First-principles data

* Cl_O in the W(110)–m-HfO2(010)–W(110) capacitor stack, 1.9 Å from the terminating plane of the electrode at interface 1, local bonding 1 Hf + 2 W, density per area 9.4×10¹³ cm⁻²: r²SCAN (remark: one site in one model; includes another atom's leaving its site; only its sign was checked against measurements) shift of the electron barrier (positive if the effective work function rises) 0.03 eV
* Al_Ti in a stack of (010)-oriented m-HfO2 between (001)-oriented TiN electrodes, interface 1, electrode-side interfacial plane, coordination 5 N + 1 O, 9.4×10^13 cm^-2: HSE06 (remark: one site in one model; only its sign was checked against measurements) shift of the electron barrier (positive if the effective work function rises) -0.01 eV
* N on O's site in a stack of amorphous Al2O3 between Mo(110) electrodes with 6.2 more O per nm², 1.0 Å from the terminating plane of the electrode at interface 1, local bonding 1 Al + 3 Mo, density per area 8.9×10¹³ cm⁻²: LAK (remark: one site in one model; the defect moves or rebonds away from this site; includes a wider rearrangement of the stack; only its sign was checked against measurements) shift of the electron barrier (positive if the effective work function rises) 0.11 eV
* O vacancy in a stack of amorphous Al2O3 sandwiched between TiN(001) electrodes, N = 8.6×10¹³ cm⁻², a-Al2O3 site coordinated to 3 Al, 3.8 Å from the electrode's outermost plane at interface 1: HSE06 (remark: one site in one model; includes a wider rearrangement of the stack; another form of the defect shifts it differently; only its sign was checked against measurements) shift of the electron barrier (positive if the effective work function rises) 1.03 eV
* interstitial N in a stack of monoclinic HfO2(001) between Ti3AlC(001) electrodes, in the electrode's outer plane at interface 1, 7.5×10¹³ per cm²: LAK (remark: one site in one model; only its sign was checked against measurements) shift of the electron barrier (positive if the effective work function rises) -0.02 eV
* C on O's site in a stack of amorphous HfO2 between TaN(001) electrodes with 4.8 more O per nm², 2.0 Å from the electrode's outer plane at interface 1, at a site bonded to 2 Hf + 1 Ta, 8.0×10¹³ per cm²: LAK (remark: one site in one model; only its sign was checked against measurements) shift of the electron barrier (positive if the effective work function rises) 0.07 eV
* interstitial O in a stack of amorphous ZrO2 between TiN(001) electrodes with 5.2 more O per nm², 1.9 Å from the electrode's outer plane at interface 1, 8.6×10¹³ per cm²: PBEsol (remark: one site in one model; only its sign was checked against measurements) shift of the electron barrier (positive if the effective work function rises) 0.07 eV
* Ti vacancy in a stack of orthorhombic Hf0.5Zr0.5O2 between TiN(111) electrodes with 5.6 more O per nm², in the electrode, 2.3 Å from interface 1, coordinated by 6 N, 6.3×10¹³ cm⁻²: PBEsol (remark: one site in one model; the oxide holds a little charge at the Fermi level; only its sign was checked against measurements) shift of the electron barrier (positive if the effective work function rises) 0.01 eV
* Al on Si's site in a stack of amorphous SiO2 between TaN(001) electrodes with 4.0 more O per nm², 2.4 Å from the electrode's outer plane at interface 1, at a site bonded to 4 O, 8.0×10¹³ per cm²: PBEsol (remark: one site in one model; the defect moves or rebonds away from this site; includes another atom's leaving its site; only its sign was checked against measurements) shift of the electron barrier (positive if the effective work function rises) 0.36 eV
* nitrogen vacancy in an O-rich TaN(001)/a-Al2O3/TaN(001) stack (4.8 additional O per nm²), in the interfacial atomic layer of the electrode at interface 1, 5 Ta nearest neighbours, areal density 8.0×10¹³ cm⁻²: PBEsol (remark: one site in one model; includes a wider rearrangement of the stack; only its sign was checked against measurements) shift of the electron barrier (positive if the effective work function rises) 0.16 eV
* interstitial O in a stack of amorphous Al2O3 between W(110) electrodes, 1.5 Å from the electrode's outer plane at interface 2, 8.8×10¹³ per cm²: PBEsol (remark: one site in one model; only its sign was checked against measurements) shift of the electron barrier (positive if the effective work function rises) 0.16 eV
* interstitial oxygen in a stack of amorphous HfO2 sandwiched between Pt(111) electrodes, 2.9 angstrom beneath interface no. 1 within the electrode, 9.9×10¹³ per square centimetre: PBEsol (remark: one site in one model; only its sign was checked against measurements) shift of the electron barrier (positive if the effective work function rises) 0.00 eV
* O interstitial in an electrode/dielectric/electrode stack of (001)-oriented monoclinic HfO2 between TaC(001), distance to the outermost electrode plane 2.1 Å, interface 2, sheet density 7.5×10¹³ cm⁻²: LAK (remark: one site in one model; only its sign was checked against measurements) shift of the electron barrier (positive if the effective work function rises) 0.15 eV